Calculated properties

thermal atomic layer deposition of MoSi2 from MoOCl4 followed by SiH2I2 on the Mo/Si-terminated (110) surface of tetragonal MoSi2, doses: 10 Pa for 2 s then 100 Pa for 10 s, with 5 s purges by a mean-field microkinetic model on rev-vdW-DF2 (worse than guessing on published processes) (remark: this model missed its lab check; some by-products' volatility is assumed; by-products leave only because the model's crowding weakens their binding; self-limited growth; the amount may depend on the film's assumed reach) => net Mo growth per cycle (400 °C) 0.60 atoms/nm², net Si growth per cycle (400 °C) 1.2 atoms/nm²
Si in Fd-3m, interstitial Ca at the 90° Shockley partial, Burgers vector 1/6⟨112⟩, line along ⟨110⟩, glide plane (111), core structure: glide set, with the double-period reconstruction, one defect per 15.4 Å of line by dielectric-dependent r2SCAN hybrid on r2SCAN geometries (remark: the same calculation in r2SCAN missed its lab check) => binding energy to the dislocation (positive if they attract, charge +2) 2.09 eV
single H atom adsorbed on monolayer WS2 by DFT (PBEsol) (remark: not checked against measurements) => adsorption energy from the free atom (negative if bound) -0.556 eV
N out-diffusion at the Al-terminated (110) face of γ-TiAl, indices of the four-atom cell, 1.5 N atoms/nm², from its most stable site 2.15 to 5 Å deep to that up to 2.15 Å deep by rev-vdW-DF2 + harmonic transition-state theory (remark: not checked against measurements) => log10 of the rate constant in s⁻¹ (200 °C) -10.8, log10 of the rate constant in s⁻¹ (300 °C) -6.6, log10 of the rate constant in s⁻¹ (400 °C) -3.7
GaInO4Zn in P2/m, complex of a lithium atom occupying a zinc lattice site and a magnesium atom occupying a zinc lattice site (LiZn–MgZn), Ga and Zn ordered in rows, charge +1, spin 1, about Cs symmetry, nucleus: In with 6 O at 2.15 to 2.26 Å, 3.1 Å from the atom with the most spin, mean of 2 alike by HSE06 hybrid DFT => quadrupole coupling eQVzz/h of ¹¹⁵In 204 MHz, field-gradient asymmetry η 0.54, net spin on the atom (in its Voronoi cell) -0.003 electrons, net s spin on the atom (in its PAW sphere) -0.001 electrons, net p spin on the atom (in its PAW sphere) -0.002 electrons
rearranged form of bare C54-TiSi2(001), after adsorbing 11.5 F per nm², 1.57 nm² surface cell by r2SCAN+rVV10 (remark: a rebuilt layer, which a real surface needn't reach) => work function 5.01 eV, change in work function from the unmodified surface 0.51 eV
MFM capacitor at V = 0 (film: Pca21 HfO2 (111), both electrodes: Ru (0001)), 6 cation planes thick, hcp Ru strained to fit the film, abrupt single-domain model, polarization counted from cubic fluorite, with 1 O added for each outermost cation at its top interface, at the bottom electrode by r2SCAN+rVV10 (remark: this method missed its lab check; includes any change in the interface's bonding) => change in the electron barrier on polarization switching (pointing away from the electrode minus toward it) -0.17 eV, effective screening length -0.023 Å
4H-CSi, rhodium in an interstitial position (Rh_i), 4H polytype, charge -1, atom: Si with 4 C at 1.76 to 1.89 Å, 3.8 Å from the defect by HSE06 ΔSCF on r2SCAN geometries (remark: such values missed their lab check; the frozen core may make Si's shifts 10 to 20% too large) => core-level Si 2p binding-energy shift (relative to the same site in the perfect crystal) -0.72 eV, core-level Si 2p binding-energy shift (relative to the mean over Si's sites in the perfect crystal) -0.70 eV
HfO2 in Pca21, complex of a carbon atom occupying an oxygen lattice site and a titanium atom occupying a hafnium lattice site (CO–TiHf), charge -1, spin 1/2, on the O site with 3 Hf at a mean 2.10 Å, about C1 symmetry, nucleus: O with 3 Hf at 2.08 to 2.18 Å and 1 Ti at 2.38 Å, 2.79 Å from the atom with the most spin by PBEsol on HSE06 geometries (remark: this charge is never the stable one; the electron may be partly the host's own) => isotropic ¹⁷O hyperfine coupling a -15.9 MHz, axial ¹⁷O hyperfine coupling b (A∥ = a + 2b) -4.60 MHz, quadrupole coupling eQVzz/h of ¹⁷O -1.55 MHz, net spin on the atom (in its Voronoi cell) 0.034 electrons
O abstraction from HCOOH* forming CHOH* and O* on Ir(111) functionalized with 1.9 acac per nm², 1.61 nm² cell, acac: acetylacetonate by rev-vdW-DF2 (remark: this method missed its lab check on clean surfaces' barriers; the clean surface's cell may differ in width) => energy of the transition state less that on the clean surface, both relative to the gas 0.00 eV
sapphire (Al2O3), complex of a germanium atom occupying an aluminum lattice site and a magnesium atom occupying an aluminum lattice site (GeAl–MgAl), charge +1, spin 1/2, about C1 symmetry, nucleus: O with 3 Al at 1.85 to 2.22 Å and 1 Mg at 2.01 Å, with the most spin by HSE06 hybrid DFT (remark: HSE06, which gave the structure, may spread the hole too far) => principal ¹⁷O hyperfine value (smallest in size) 66.6 MHz, principal ¹⁷O hyperfine value (middle in size) 67.0 MHz, principal ¹⁷O hyperfine value (largest in size) -254 MHz, core-polarization part of the isotropic ¹⁷O hyperfine coupling 89.5 MHz
cubic AsB, titanium atom occupying a boron lattice site (TiB), minimum-energy configuration at every charge state by HSE06 hybrid DFT (remark: not checked against measurements) => relaxation volume (charge +1, Fermi level at the valence band top) 14.2 Å³, relaxation volume (charge +1, Fermi level at the conduction band bottom) 13.1 Å³, slope of the formation energy with tensile biaxial strain in the (001) plane (charge +1, Fermi level at the valence band top) -196 meV/%, slope of the formation energy with tensile strain under uniaxial stress along [110] (charge +1, Fermi level at the valence band top, minimum over orientations) -170 meV/%, slope of the formation energy with tensile strain under uniaxial stress along [110] (charge +1, Fermi level at the valence band top, maximum over orientations) -22 meV/%
Mg-doped cubic BN (F-43m) with 6.25% of the B sites substituted (5.3×10²¹ cm⁻³), periodic dopants in charge state q = 0, undoped lattice parameters from r2SCAN, w/o SOC by LAK on r2SCAN geometries (remark: not checked against measurements) => shift on doping of the lowest level into which the valence band edge splits -1.017 eV, spectral weight of the lowest level into which the valence band edge splits 20 %, shift on doping of the second-lowest level into which the valence band edge splits 0.351 eV, spectral weight of the second-lowest level into which the valence band edge splits 74 %
amorphous Ta2O5 with 4.7 OH groups per square nanometer, reaction O-H* + O-Ti(OiPr)3* → (O)2Ti(OiPr)2* + iPrOH (later ligand exchange; following O-H* + Ti(OiPr)4 → O-Ti(OiPr)3* + iPrOH; the grafted Ti is bonded to two O and one OH of the surface), 1.27 nm² surface cell by r2SCAN+rVV10 (remark: one patch of a glass that a learned potential made) => Bader charge of the reacting H atom at the transition state 0.64 e, Bader charge of the reacting Ti atom at the transition state 2.34 e
diffusion of the interstitial C along the Σ11 (113)[1-10] symmetric tilt grain boundary in fluorite CoSi2 by r2SCAN meta-GGA (remark: not checked against measurements; the defect's lowest form includes an antisite, and might come apart; some host atoms leave their sites in the lowest form) => migration barrier in the easiest direction minus the bulk's -0.29 eV, migration barrier in the easiest direction minus the bulk's, plus the segregation energy -1.12 eV
amorphous GaZnO_x (Ga/Zn = 1/1), O atom (bonded to 1 Ga and 2 Zn at 1.84 to 1.99 Å), non-defective cell, melt-quench realization 5 by HSE06 on r2SCAN geometries (remark: such values missed their lab check; a learned potential made the glass) => quadrupole coupling C_Q of ¹⁷O 4.64 MHz